According to hybrid DFT (HSE06), Mn_W with an adjacent S vacancy in freestanding single-layer 2H-WS2 (remark: a hybrid suits the metal reservoir poorly; a lower bound, as the guest's own compounds aren't counted; not checked against measurements) has an uncharged-defect formation energy (W-rich, μ_Mn from bulk α-Mn) of 3.29 eV and an uncharged-defect formation energy (S-rich, μ_Mn from bulk α-Mn) of 1.92 eV. According to hybrid DFT (HSE06), the H-Cu pair (H_{i}–Cu_{Zn}) in wurtzite zinc oxide (space group P63mc, no. 186) (charge +1, spin 1/2, about Cs symmetry, nucleus: Cu with 3 O at 1.84 to 1.90 Å and 1 H at 1.99 Å, part of the defect and with the most spin) (remark: transition-metal guests' couplings missed their lab check; much of the isotropic part may be the PAW potential's error; the orbital term is left out, and may be large) has an A_iso(⁶³Cu) of -215 MHz. At the DFT-PBEsol level, lanthanum-doped tetragonal ZrO2 (space group P42/nmc) with La on 6.25% of its cation sites and compensating vacancies on 1.56% of its O sites (epitaxial constraint: polar phase (111), biaxial strain +3%, orientation of lowest energy for this phase, 1 SQS, Zr30La2O63) (remark: the same calculation in r2SCAN+rVV10 missed its lab check; the tetragonal cell is distorted, and is tetragonal only on average; linear only in small fields) shows a mean strain-clamped static permittivity, electronic plus ionic of 60.6, a strain-clamped static relative permittivity normal to the film, c axis at about 55° to the normal of 25.7, an ε_min^S (static, smallest principal value) of 22.3, a middle principal static relative permittivity at fixed strain of 29.6 and a highest principal component of the static clamped-strain permittivity of 129.9. At the optB88-vdW//rev-vdW-DF2 level, SiH3 adsorbed on Ni/Si-terminated NiSi(111) precovered with 1.3 (Cp) per nm² (1.54 nm² cell) (remark: the same calculation in rev-vdW-DF2 missed its lab check on clean surfaces; the clean surface's cell may differ in width) shows a change in E_ads with respect to the pristine surface (positive = less strongly bound) of -0.05 eV. At the rev-vdW-DF2 level, the band of the umbrella of CH3 bonded to Si (mixed with the Si-C stretch of CH3 bonded to Si; 8 modes per cell) on α-cristobalite SiO2(101) with 4.9 Si-CH3 per nm² (1.6 nm² surface cell) (remark: not checked against measurements) shows an absolute IR intensity A per cell (E-field perpendicular to the surface) of 140 km/mol. At the HISS + transition-state theory with r2SCAN prefactors level, missing oxygen atom in amorphous In-Ga oxide with an In-to-Ga atomic ratio of 3:1 (sample-averaged) (remark: a learned potential made the glass; not checked against measurements) shows an Ea of defect diffusion in charge state +2, 100–400 °C of 1.62 eV. According to LAK on r2SCAN geometries, a Zn atom (bonded to 4 O; 3.05 Å from the defect) at an O vacancy (charge +2; the missing O was bonded to 3 In and 1 Zn; nearest metals In at 2.2 Å, In at 2.4 Å, Zn at 2.5 Å, In at 2.5 Å and Zn at 3.1 Å) in amorphous InGaZnO4 (remark: such values missed their lab check; a learned potential made the glass) has a C_Q(⁶⁷Zn) of -16.1 MHz. At the DFT (r2SCAN) level, Mo segregated at the Σ5 (210)[001] symmetric tilt grain boundary in fcc Ir (one impurity atom per 0.83 nm²) (remark: only its sign was checked against measurements; the fracture surfaces are metastable) shows a change in Griffith work of interfacial separation per solute atom (Rice-Wang, negative if embrittling), solute at the energetically preferred site on either fracture surface of -0.10 eV and a Δ(2γ_int), solute at its most stable site on either fracture surface of -0.02 J/m^2. At the hybrid DFT (HSE06) level, the F-vacancy pair (F_{i}–V_{Si}) in silicon-I (M_tot = 1 μ_B at q = 0, M_tot = 2 μ_B at q = -1) (remark: the spin is unsure) shows an ε(-/0) − Ev of 0.94 eV and an Ec − ε(-/0) of 0.20 eV. At the rev-vdW-DF2 on r2SCAN+rVV10 geometries level, one Ti atom on free-standing pristine monolayer GaSe (remark: not checked against measurements; a trap on the path costs more to leave; the highest hop lies on one face, not in the crossing; this method shows no barrier at that structure) shows an out-of-plane migration barrier through the layer from the landing site of -0.02 eV. At the DFT (r2SCAN) level, an O atom (neighbours Ga at 1.86 Å (which has 4 O), In at 2.12 Å (3 O), In at 2.17 Å (6 O); 3.28 Å from the defect) at an O vacancy (charge +1; the missing O was bonded to 1 In and 2 Ga; nearest metals In at 1.6 Å, Ga at 2.6 Å, Ga at 3.1 Å, Zn at 3.3 Å and Ga at 3.4 Å) in a-In–Ga–Zn–O with cation ratio In:Ga:Zn = 1:4:1 (remark: a learned potential made the glass; this form is never the stable one in HSE06) shows a s-projected atomic spin population (PAW sphere) of 0.007 electrons and a p spin population ρp inside the atom's PAW sphere of 0.047 electrons. According to TASK on r2SCAN geometries, In2O3 (cubic, Ia-3) with 6.25% Ti occupancy of the In sublattice (1.9×10²¹ cm⁻³) (neutral dopant in a periodic supercell, site coordinated by 6 O, undoped r2SCAN lattice parameters, site symmetry 2, without SOC) (remark: not checked against measurements; another form is close in energy, and other methods may prefer it; one dopant per cell can't show mixed charge states; dopant states pin the Fermi level, so the carrier count is an estimate) has a number of conduction-band electrons per donor of 0.80. According to r2SCAN + defect scattering theory, Si on Rh's site in RhSi (space group P213) (remark: not checked against measurements; only the initial slope, as a whole at.% may add far less; may not be converged with the cell's size) has a residual resistivity per atomic percent in the dilute limit of 786 μΩ cm per at.%. According to DFT-PBEsol, Sr5Ti4O13 (Ruddlesden-Popper) ((001) film at +0.5% biaxial strain, space group Cc, the ideal Ruddlesden-Popper cell's axes a ≤ b) (remark: not checked against measurements) has a lattice constant a of 3.905 Å, a b-axis lattice constant of 3.905 Å, a c-axis lattice constant of 35.690 Å, a Vf.u. of 272.15 Å³ and a mean interoctahedral B–X–B bond angle of 174.4 degrees. According to r2SCAN+rVV10, Mo(CO)6 adsorbed on a full inhibitor layer of CF3COOH (bound by CF3COOH + OH* → C2O2F3* + H2O; 3.6 per nm²), less one molecule per cell, on OH-terminated amorphous Al2O3 (7.2 OH nm⁻²) (surface cell area 1.11 nm²) (remark: one patch of a glass that a learned potential made; the slab has a lower form) has a d(O_ads–Al_surf), shortest of 2.31 Å, a height of the precursor Mo atom above the topmost heavy atom of the undisturbed layer of -0.4 Å and a Q_Bader(adsorbate) of 0.00 e. At the LAK on r2SCAN geometries level, a Ga atom (bonded to 5 O and 1 H; to 5 O without the defect; 1.97 Å from the defect) at interstitial H (charge -1; as H on metal; nearest metals Ga at 1.6 Å, Ga at 2.0 Å, Zn at 2.6 Å, Zn at 3.1 Å and In at 3.3 Å) in a-In–Ga–Zn–O with cation ratio In:Ga:Zn = 2:1:3 (remark: such values missed their lab check; a learned potential made the glass; usually not the lowest form at this charge) shows a ⁷¹Ga NMR quadrupolar coupling parameter C_Q of 19.3 MHz. According to ωB97M-V/SMD//B3LYP-D4, the intermediate in the aqueous cleavage of the Si-Ge bond of Si(OSiH3)(GeH3)2-GeH3 (a cluster model of SiGe under its native oxide) by water (3 further explicit waters, in pure water, direct path with no adduct; at this point: with the bond broken and a new group on the center) has an IAO net charge q(Si) of the central atom of 1.10 e and a q_IAO(leaving Ge) of -0.34 e. At the r2SCAN+rVV10 level, WF6 adsorbed on bare TiN(100) (1.16 nm² cell) shows a change in the cell's dipole moment on adsorption (positive if its positive end points outward) of -1.33 e Å, a Δφ on adsorption of 2.04 eV, an adsorption-energy ZPE correction of 0.03 eV and an adsorption entropy from harmonic vibrational frequencies at 250 °C and 1 bar of -194 J/(mol K). At the r2SCAN-D4//ωB97X-D3(BJ) level, the gas-phase electron-impact dissociative ionization CoCl(NH2) + e⁻ → NH2⁺ + CoCl + 2e⁻ (remark: not checked against measurements; an electronic state is unsure) shows a thermochemical threshold at 0 K of 14.49 eV. According to DFT (r2SCAN), one N atom replacing one O atom in amorphous In-Ga-Zn oxide (In:Ga:Zn atomic ratio 1:3:2) (charge +1, as N bonded to an O, with O bonded to Ga at 1.93 Å, Zn at 2.06 Å, and N bonded to Ga at 1.94 Å, Ga at 1.95 Å, Ga at 1.99 Å) (remark: a learned potential made the glass) has an oxygen–nitrogen bond length of 1.498 Å, a highest harmonic LVM wavenumber of the defect in a rigid host of 862 cm-1, a Bader charge q_Bader of that O of -0.87 e and a Bader charge q_Bader of that N of -0.99 e. According to optB88-vdW//rev-vdW-DF2, Ni(CO)2* dissociation into Ni(CO)* and CO* on Ni(111) (remark: this method puts whole depositions too far uphill) has a surface reaction energy ΔE, each adsorbate in its own cell of 0.04 eV. According to G₀W₀@r2SCAN + r2SCAN relaxation energies, a substitutional Zr impurity at the Hf site in o-hafnium oxide (space group Pca21, no. 29) (remark: less sure for a partly filled d or f shell; the carriers may be the host's own; a charge may not be stable; the host's gap may be too narrow; not converged with the cell's size; not checked against measurements) has an ε(4-/0) − Ev of 5.79 eV. At the RPBE//rev-vdW-DF2 level, surface decomposition of NbBr3* to NbBr2* + Br* on the Si termination of NbSi2(10-12) (remark: this method puts whole depositions too far uphill; the surface itself rearranges) shows a surface reaction energy ΔE, each adsorbate in its own cell of 0.16 eV. According to HSE06 on r2SCAN geometries, an In atom (bonded to 5 O; 3.74 Å from the defect) at an O vacancy (charge 0; the missing O was bonded to 2 Ga and 1 Zn; nearest metals Ga at 1.4 Å, Ga at 1.5 Å, Zn at 2.1 Å, Ga at 2.8 Å and Ga at 3.7 Å) in amorphous In-Ga-Zn oxide (In:Ga:Zn = 2:1:1) (remark: such values missed their lab check, which had only other elements; a learned potential made the glass) has a QCC C_Q for In-115 of 120 MHz. According to HSE06 + Boltzmann transport with a constant relaxation time, VRh3 (space group Pm-3m, no. 221) (cell and coordinates from the r²SCAN meta-GGA) (remark: the same calculation in r2SCAN missed its lab check on Hall coefficients for a constant mean free path) has a 295 K ordinary Hall coeff. (low field, − for electrons, + for holes) of 3.37 ×10⁻¹⁰ m³/C. According to PBEsol on r2SCAN+rVV10 geometries, the (21-30)-plane 180° domain wall of wz-Al0.704Sc0.296N (IDB* inversion domain boundary, kinks every 2½ unit cells, wall step by motion of these kinks, one realization of random disorder on 216 sites) (remark: not checked against measurements) has a domain wall formation energy (DWE) of 210 mJ/m². At the transition-state theory with Eckart tunneling on r2SCAN-D4//ωB97X-D3(BJ) level, the gas-phase reaction MoF6 + cyclo[CH2SiH2CH2SiH2] → Mo(CH2SiH2CH2SiH2F)F5 (second reactant: a molecular model of a carbosilane ring of two Si; surface modeled: a low-k organosilicate) (remark: not checked against measurements) shows a log₁₀ of the second-order rate constant (cm³ molecule⁻¹ s⁻¹) in the infinite-pressure limit at 100 °C of -33.0, a log₁₀ of the second-order rate constant (cm³ molecule⁻¹ s⁻¹) in the infinite-pressure limit at 200 °C of -29.2, a log₁₀ of the second-order rate constant (cm³ molecule⁻¹ s⁻¹) in the infinite-pressure limit at 300 °C of -26.7 and a log₁₀ of the second-order rate constant (cm³ molecule⁻¹ s⁻¹) in the infinite-pressure limit at 400 °C of -24.9. At the B2GP-PLYP-D3(BJ)//ωB97X-D3(BJ) level, gaseous SiCl3(dmae) (name: trichloro(2-dimethylaminoethoxy)silane) (remark: not checked against measurements) shows an IE_v of 8.70 eV, an AIE of 7.74 eV, an EA (adiabatic) of 0.23 eV and a vertical electron detachment energy of the anion of 2.25 eV. According to LAK on r2SCAN geometries, an O atom (bonded to 2 In and 1 Ga; 2.81 Å from the defect) at an O vacancy holding one H (charge -1; as H on metal; the missing O was bonded to 1 In and 3 Ga; nearest metals Ga at 1.5 Å, Ga at 2.1 Å, Ga at 2.1 Å, In at 2.3 Å and In at 3.5 Å) in amorphous In-Ga-O with In:Ga = 1:5 (remark: such values missed their lab check; a learned potential made the glass; metals trap two of the electrons, and in HSE06 such forms are almost never as stable as charge +1) has an electric quadrupole coupling constant C_Q of the O-17 nucleus of 4.39 MHz. According to LAK + defect scattering theory, a substitutional Cu impurity at the Si site in Ni2Si (dinickel silicide) (space group Pnma, no. 62) (remark: not checked against measurements) has a direction-averaged residual resistivity per atomic percent in the dilute limit of 11.1 μΩ cm per at.%. According to DFT (r2SCAN), a Zn atom (with a share of the trapped electrons; neighbours O at 1.95, 1.98 and 2.08 Å; nearest metal Ga at 2.40 Å; 4.55 Å from the defect) at interstitial H (charge -1; as a hydroxyl; nearest metals Zn at 2.2 Å, Ga at 2.3 Å, Zn at 2.5 Å, Zn at 2.6 Å and Zn at 2.7 Å) in amorphous Ga-Zn oxide (Ga:Zn = 1:5) (remark: such values missed their lab check; a learned potential made the glass; metals trap two of the electrons, and in HSE06 such forms are almost never as stable as charge +1; includes a lasting rearrangement of the glass; the sign means little, as η is near 1) has a C_Q(⁶⁷Zn) of 17.9 MHz and an asymmetry parameter η of the electric field gradient tensor of 0.91. At the r2SCAN with HSE06 band edges + a polaron self-interaction correction level, a substitutional C impurity at the Hf site in ordered Hf0.5Zr0.5O2 (space group Cmmm, no. 65) (under the most favourable growth conditions for the dopant, Δμ_C = -1.89 eV and Δμ_Hf = -9.21 eV relative to the elemental phases) (remark: the host itself is unstable; the chemical potentials are unsure; not checked against measurements) shows a defect formation energy of the +1 charge state for EF at the valence band edge of 1.80 eV.